Calculated properties

Crystal  Case  Theory  Remark  Absolute IR intensity A per cell (E-field perpendicular to the surface) [km/mol]
OH-terminated amorphous SiO₂ (4.1 OH nm⁻²)  band of the antisymmetric Si-O stretch of O bonded to two Si (mixed with the O-C stretch of CH3 bonded to O; one mode per cell) at the reacting site after the step O-H* + SiPh(OMe)3 → O-SiPh(OMe)2* + MeOH, 1.5 nm² cell  PBEsol  not checked against measurements; one small patch, and a learned potential made the glass; the product may have lower forms  280